Calculated properties

Rh deposition on Rh(111) by thermal ALD with sequential exposures to the amidinate Rh(Me-amd)(CO)2 and to NH3, doses: 10 Pa for 2 s then 100 Pa for 10 s, with 5 s purges, Me-amd: N,N'-dimethylacetamidinate by a mean-field microkinetic model on optB88-vdW//rev-vdW-DF2 (worse than guessing on published processes) (remark: this model missed its lab check; the model has no sink for the precursor's carbon, so any that stays limits growth; unlimited, CVD-like growth from an endless supply of gas, with solid C favoured) -> net Rh deposition per ALD cycle at 300 °C 4.5 atoms/nm², net Rh deposition per ALD cycle at 400 °C 36 atoms/nm²